[HSE06] CuK3O3 (P-1), temperature: 300: lattice thermal conductivity along c at 300 K by the Boltzmann equation in HSE06 = 1.48 W/(m K)
[HSE06] B4As3P (I-42m), temperature: 300: lattice thermal conductivity along c at 300 K by the Boltzmann equation in HSE06 = 339.70 W/(m K)
[HSE06] tetragonal perovskite RbTaO3 (P4mm), temperature: 300: lattice thermal conductivity along c at 300 K by the Boltzmann equation in HSE06 = 4.41 W/(m K)
[HSE06] Sn2Ge (P4_32_12), temperature: 300: lattice thermal conductivity along c at 300 K by the Boltzmann equation in HSE06 = 4.36 W/(m K)
[HSE06] aluminum arsenide, temperature: 300: lattice thermal conductivity along c at 300 K by the Boltzmann equation in HSE06 = 97.91 W/(m K) [observed: thermal conductivity = 84 W/(m K) (bulk, approximate value)]
[HSE06] Zn2NiO4 (P4122), temperature: 300: lattice thermal conductivity along c at 300 K by the Boltzmann equation in HSE06 = 15.99 W/(m K)
[HSE06] SnIn2ZnP4 (P-42m), temperature: 300: lattice thermal conductivity along c at 300 K by the Boltzmann equation in HSE06 = 44.55 W/(m K)
[HSE06] BaGa2SnO6 (C2/m), temperature: 300: lattice thermal conductivity along c at 300 K by the Boltzmann equation in HSE06 = 4.40 W/(m K)